Formula, Symmetry, Case, lab value, Method, Remark, Result
Au1 Ca1 Cu1 Sn2, "P2/c, #13", superlattice period 2 + 2, -, r2SCAN+D3(BJ), -, average DOS within approximately ±0.4 eV of the Fermi level 0.364 states/eV per atom
SrCuAlN, P4/nmm, -, -, DFT (r2SCAN), -, mean atomic volume 17.2 Å^3/atom
Ca2 In2 S5, -, "2D form, bilayer, parallel stacking, S above subsurface S", -, rVV10, -, bilayer binding energy 0.326 J m⁻²
TaFe2Pt, P4/mmm, -, -, DFT (LDA), doubtful: it includes the strain energy of another functional's geometry, formation enthalpy -0.37 eV atom⁻¹
CuAgAl2O4, R-3m, 2 + 2 superlattice, -, MACE-MPA-0 (machine-learned potential), -, formation enthalpy -2.15 eV atom⁻¹
Ag1 Cu1 O4 Y2, "P3̄m1, #164", superlattice period 2 + 2, -, DFT (LDA), doubtful: it includes the strain energy of another functional's geometry, formation enthalpy -2.57 eV atom⁻¹
Al2 Se3, "Imm2, #44", -, "Al2 Se3 (phase not stated): formation enthalpy = -135 kcal/mol, or -1.17 eV/atom (298 K)", DFT-PBEsol, -, formation enthalpy -0.80 eV atom⁻¹
S3 Se3 Ta2 Te2, "Pm, #6", superlattice period 1 + 1, -, HSE12, -, average DOS within approximately ±0.4 eV of the Fermi level 0.200 states/eV per atom
Al1 B2 Ga1 N3 Sb1, "R3m, #160", superlattice period 1 + 1, -, r2SCAN+rVV10, -, volumetric mass density 5.072 g/cm^3; mean nearest-neighbor separation 1.778 Å; a 2.864 Å; c-axis lattice parameter 38.99 Å; ⟨d_NN⟩ for Ga 1.854 Å; ⟨d_NN⟩ for Al 1.912 Å
Fe1 N4 Ru1, "P2₁2₁2, #18", superlattice period 2 + 2, -, DFT-PBEsol, -, mean atomic volume 8.1 Å^3/atom
Ag1 Au4 In1, "Cmmm, #65", -, -, mBEEF, -, theoretical band-gap energy 0.00 eV
Hf1 In1 Ti3 Zr3, "P6̄m2, #187", superlattice period 1 + 1, -, PET-OMat-S (machine-learned potential), -, bulk modulus K 92 GPa